Simulation summary

Within r²SCAN with semicore states, an In atom (bonded to 6 O at 2.10 to 2.61 Å) in low-density amorphous InGaZnO₄ (5.53 g/cm³) (pristine structure from quench run 5) (remark: such values missed their lab check, which had only other elements; a learned potential made the glass; the sign means little, as η is near 1) is found to have a ¹¹⁵In quadrupolar coupling constant C_Q of 156 MHz.